An In atom (neighbours O at 2.01, 2.14, 2.20 and 2.22 Å; H at 1.85 Å; nearest metal Ga at 2.86 Å; 1.85 Å from the defect) at an O vacancy holding one H (charge +1; as H on metal; the missing O was bonded to 3 In and 1 Ga; nearest metals In at 1.9 Å, In at 2.2 Å, In at 2.6 Å, Ga at 2.7 Å and In at 3.8 Å) in amorphous 3:2:1 indium-gallium-zinc oxide was studied in HSE06 on r²SCAN geometries (remark: such values missed their lab check, which had only other elements; a learned potential made the glass), where its ¹¹⁵In C_Q equals 150 MHz and its asymmetry parameter η of the electric field gradient tensor equals 0.65.
Within DD-r²SCAN + one-dimensional multiphonon theory with HSE06 coupling, the La-H pair (La_Hf–H_i) in monoclinic HfO2 (N↑ − N↓ equivalent to 1 μB at q = +1 and 0 μB at q = 0, higher-lying local minimum at q = 0) (remark: the host also self-traps holes; from an extrapolated curve; such values missed their lab check badly, and real capture can be far faster) is found to have a direct non-radiative multiphonon capture cross-section for holes at 300 K, defect initially in charge state 0 of 4.7e-15 cm².